Computed values

P42/mnm GeO2(110) on I-42d CuInSe2(101); r2SCAN+rVV10 with HSE06 band edges; VBO (GeO2 − CuInSe2) -2.91 eV; CBO (GeO2 − CuInSe2) 0.101 eV
Bi4Ge3O12 (100) (I-43d) deposited on GaN (100) (F-43m); r2SCAN+rVV10 with HSE06 band edges; VBO (Bi4Ge3O12 − GaN) 0.357 eV; CBO (Bi4Ge3O12 − GaN) 1.94 eV